DFT results

Co₃GeSi₂(101̄0) surface [No. 191], non-spin-polarized by DFT (r2SCAN) → surface energy 1.92 J/m2
Na2SrIn2O5 [C2/m] by DFT (r2SCAN) → formation enthalpy -2.07 eV atom⁻¹
AlLiC [No. 166] by r2SCAN+rVV10 → B0 114 GPa
Al₅Zr₂Ge(001) surface [No. 65] by DFT (r2SCAN) → surface energy 1.57 J/m2
InLi₃O₃ [No. 1] by r2SCAN+rVV10 → magnetic moment per atom 0.00 μB per atom
stannite ZnCu₂SiTe₄, H interstitial by the study of a defect (r2SCAN, against HSE06's band edges) → defect formation energy (DFE) with EF at the center of the band gap, under defect-favoring growth conditions 1.62 eV
Pd₃Rb₂S₄ [No. 69], H interstitial by r2SCAN, against HSE06's band edges → donor level below the CBM 0.93 eV, depth of the deepest CTL from the closest band edge 0.93 eV, formation energy of H_i⁺ at the VBM relative to H₂ gas 0.52 eV
IrGe₂ [No. 225] by r2SCAN with the RPA's correction → RPA-corrected average energy of a set of vacancies 1.55 eV
Ni5SiBi [I4/mmm] by DFT (r2SCAN) → calculated Eg 0.00 eV
Al₂₀Ga₃Nb₅Sc₂ [No. 38] by DFT (r2SCAN) → volume per atom 16.2 Å^3/atom
Hg₄Sc₇B₁₂(001) surface [No. 166] by DFT (r2SCAN) → work function Φ 4.41 eV
Ta₃Ge₂C₂ [No. 194] by DFT (r2SCAN) → mass density 11.97 g/cc, cohesive energy (E_coh) 7.10 eV atom⁻¹, N(EF) 0.374 per eV per atom
PaGaCs₂Se₅ [No. 12] by r2SCAN+rVV10 → mass density 5.09 g/cc, formation energy with respect to competing phases 88 meV per atom, cohesive energy (E_coh) 4.12 eV atom⁻¹
Bi₂Sr₄O [No. 14] by r2SCAN+rVV10 → magnetic moment per atom 0.00 μB per atom
Pb₂Pt₃Pd₃Si(101̄0) surface [No. 189], slab: large by BEEF-vdW, on RPBE's structures → O adsorption energy (BEEF-vdW) 1.47 eV, OH adsorption energy (BEEF-vdW) 0.41 eV, BEEF-vdW adsorption energy difference E_ads(O) − E_ads(OH) 1.06 eV
Ir₇Er₃CaSi₇ [No. 129] by DFT (r2SCAN) → volume per atom 16.8 Å^3/atom